Computed values

1. ZnFeO3 (P-1, no. 2): r2SCAN+U mean Bader charge on zinc atoms 1.41 e, mean Bader charge on iron atoms 1.96 e, mean Bader charge on oxygen atoms -1.12 e
2. (O2)RhF6 (P-1, no. 2): r2SCAN+rVV10 mean Bader charge on rhodium atoms 2.41 e, mean Bader charge on oxygen atoms 0.16 e, mean Bader charge on fluorine atoms -0.46 e
3. Mg2InN (P63/mmc, no. 194): r2SCAN mean Bader charge on magnesium atoms 1.64 e, mean Bader charge on indium atoms -0.77 e, mean Bader charge on nitrogen atoms -2.52 e
4. calcium metavanadate (CaV2O6) (C2/c, no. 15): r2SCAN mean Bader charge on calcium atoms 1.66 e, mean Bader charge on vanadium atoms 2.29 e, mean Bader charge on oxygen atoms -1.04 e
5. HfZrPd (I4mm, no. 107): r2SCAN mean Bader charge on palladium atoms -1.52 e
6. MgPd (P4/mmm, no. 123): r2SCAN mean Bader charge on magnesium atoms 1.58 e, mean Bader charge on palladium atoms -1.58 e
7. MgHfGa6 (P4/mmm, no. 123): r2SCAN mean Bader charge on magnesium atoms 1.61 e, mean Bader charge on hafnium atoms 1.31 e, mean Bader charge on gallium atoms -0.49 e
8. Ba2US6 (P42/nmc, no. 137): r2SCAN+rVV10 mean Bader charge on barium atoms 1.50 e, mean Bader charge on uranium atoms 2.09 e, mean Bader charge on sulfur atoms -0.85 e
9. CsIF8 (P4/nmm, no. 129): r2SCAN mean Bader charge on cesium atoms 0.98 e, mean Bader charge on iodine atoms 4.01 e, mean Bader charge on fluorine atoms -0.62 e
10. InGe6Te8 (R-3): r2SCAN+rVV10 mean Bader charge on indium atoms 0.90 e, mean Bader charge on germanium atoms 0.34 e, mean Bader charge on tellurium atoms -0.37 e
11. TlMoCl6 (R-3m): r2SCAN+U+rVV10 mean Bader charge on thallium atoms 0.82 e, mean Bader charge on molybdenum atoms 2.17 e, mean Bader charge on chlorine atoms -0.50 e
12. rubidium pentafluoroantimonate (Rb2SbF5) (Cmcm, no. 63): r2SCAN mean Bader charge on rubidium atoms 0.91 e, mean Bader charge on antimony atoms 2.18 e, mean Bader charge on fluorine atoms -0.80 e
13. La3In4Ge (I4/mcm, no. 140): r2SCAN mean Bader charge on lanthanum atoms 1.39 e, mean Bader charge on indium atoms -0.70 e, mean Bader charge on germanium atoms -1.37 e
14. CdZnSi2As4 (I-4): r2SCAN mean Bader charge on cadmium atoms 0.55 e, mean Bader charge on zinc atoms 0.62 e, mean Bader charge on silicon atoms 1.32 e, mean Bader charge on arsenic atoms -0.95 e
15. BaMgZnSi2 (I-4m2, no. 119): r2SCAN mean Bader charge on barium atoms 1.20 e, mean Bader charge on magnesium atoms 1.53 e, mean Bader charge on zinc atoms -0.01 e, mean Bader charge on silicon atoms -1.36 e
16. TiOF2 (C2221): r2SCAN mean Bader charge on titanium atoms 2.44 e, mean Bader charge on oxygen atoms -1.01 e, mean Bader charge on fluorine atoms -0.71 e